Crystal & System & Functional & Remark & Result \\
\hline
gas-phase reaction CH3NHCH2CH2N(CH3)CH3 → CH3N(CH3)CHCH2 + CH3NH2 & - & optB88-vdW//PBE0-D3(BJ) & the same calculation in ωB97M-V missed its lab check on main-group barriers & transition-state enthalpy relative to reactants at 298 K, one step 243.9 kJ mol⁻¹ \\
a-InGaO (In:Ga = 3:1) & In atom (bonded to 5 O and 1 H; to 6 O without the defect; 2.23 Å from the defect) at an O vacancy holding one H (charge +1; as H on metal; the missing O was bonded to 3 In and 1 Ga; nearest metals In at 2.0 Å, In at 2.2 Å, In at 2.3 Å, Ga at 2.9 Å and In at 3.7 Å) & r2SCAN meta-GGA & such values missed their lab check, which had only other elements; a learned potential made the glass & nuclear quadrupole interaction constant C_Q(¹¹⁵In) -124 MHz; asymmetry parameter η of the electric field gradient tensor 0.87 \\
gas-phase dissociative ionization e⁻ + Me2C=CH2 → CH3C(CH2)2 + H⁺ + 2 e⁻ & parent molecule: isobutene & r²SCAN-D4//ωB97X-D3(BJ) & - & reaction threshold energy from thermochemistry at 0 K 17.11 eV \\
gaseous aluminium monochloride (AlCl) & Al atom (bonded to Cl), molecule in vacuo & r²SCAN ΔSCF on r²SCAN+rVV10 geometries & its lab check passed, but lacked some of these elements & shift in Al 2p3/2 core ionisation energy relative to aluminum attached to 3 Cl in AlCl₃ gas -0.73 eV; ΔBE_initial(Al 2p3/2) vs. Al bonded to 3 Cl in AlCl₃(g) -1.41 eV; final-state contribution to the Al 2p3/2 core-level shift relative to Al bonded to 3 Cl in gas-phase AlCl₃ 0.68 eV \\